{"formula": "a-InZnO (In:Zn = 2:1)", "case": "O atom (bonded to 3 In; to 3 In and 1 Zn without the defect; 3.94 Å from the defect) at an O vacancy (charge +2; the missing O was bonded to 3 In and 1 Zn; nearest metals Zn at 2.1 Å, In at 2.4 Å, In at 2.5 Å, In at 3.0 Å and Zn at 3.7 Å)", "xc": "r²SCAN", "remark": "not checked against measurements; a learned potential made the glass; includes a lasting rearrangement of the glass; without the cell's charged background, about 0.2 eV higher per unit of positive charge; with the core hole its sign may differ", "ΔE_B(O 1s, initial state) with respect to the pristine-film O average [eV]": -0.17, "O 1s binding energy shift without final-state effects, relative to the same atom in the absence of the defect [eV]": -0.40}